Calculated properties

compound, symmetry, theory, result
monoclinic BaBiSbSe2, P21/m, r²SCAN, formation energy from the elements -1.1 eV per atom
Mn4HTe2Br3, P21, r2SCAN+rVV10, mass per unit volume 4.55 g/cm^3; ΔE vs. competing phases 88 meV per atom; atomization energy per atom 3.26 eV per atom
rhombohedral Ir2SiO7, R-3m, r2SCAN+rVV10, magnetic moment per atom 0.0 μB per atom
K2Fe3O4, Ibam, r2SCAN+U, average volume per atom 15 A^3/atom